DFT results

- W<sub>2</sub>MoTaSe<sub>8</sub> [Pmm2, No. 25]: r2SCAN+rVV10 (remark: doubtful: it includes the strain energy of another functional's geometry) formation energy -0.71 eV/atom
- RbMgAgTe2 [I-4m2]: LDA (remark: doubtful: it includes the strain energy of another functional's geometry) formation energy -0.74 eV/atom
- Cr₂MoN₄V [P6̄m2, #187]: HSE06 (remark: doubtful: it includes the strain energy of another functional's geometry) formation energy -0.42 eV/atom
- Rh<sub>2</sub>Cr [I4<sub>1</sub>/amd, No. 141]: vdW-DF (remark: doubtful: it includes the strain energy of another functional's geometry) formation energy -0.01 eV/atom
- Ti3Mo2Ni [P4/mmm]: LDA (remark: doubtful: it includes the strain energy of another functional's geometry) formation energy -0.20 eV/atom
- potassium trisulfide [Cmc2<sub>1</sub>, No. 36]: HSE06 formation energy -0.86 eV/atom [experiment: formation enthalpy -474 kJ/mol (orthorhombic)]
- NiCu<sub>3</sub>ScLa [P3m1, No. 156]: vdW-DF-cx (remark: doubtful: it includes the strain energy of another functional's geometry) formation energy -0.21 eV/atom
- Ru<sub>4</sub>YP<sub>12</sub> [Im-3, No. 204]: r2SCAN formation energy -0.72 eV/atom
- AlLuF<sub>6</sub> [Fm-3m, No. 225]: HSE06 formation energy -4.00 eV/atom
- GaLiSi<sub>2</sub>O<sub>6</sub> clinopyroxene [C2/c, No. 15]: r2SCAN+D4 formation energy -2.75 eV/atom
- InAuZrTe3 [P21/m]: PBEsol formation energy -0.50 eV/atom
- CrWB<sub>2</sub> [I4<sub>1</sub>md, No. 109]: HSE06 (remark: doubtful: it includes the strain energy of another functional's geometry) formation energy -0.20 eV/atom
- Pt<sub>2</sub>Hf [I4/mmm, No. 139]: mBEEF (remark: doubtful: it includes the strain energy of another functional's geometry) formation energy -1.09 eV/atom
- Ta4Ga2N [Pbam]: PET-MAD-S 1.6 (machine-learned potential) formation energy -0.53 eV/atom
- CuGdGe [P6<sub>3</sub>/mmc, No. 194]: PBEsol formation energy -0.72 eV/atom
- Pd<sub>4</sub>Se<sub>5</sub>S<sub>3</sub> [R3, No. 146]: PBEsol formation energy -0.28 eV/atom